Simulation summary

Fe, (110) film, about 11 Å thick, with Ir for the outermost Fe; PBEsol (remark: doubtful); WF 5.1 eV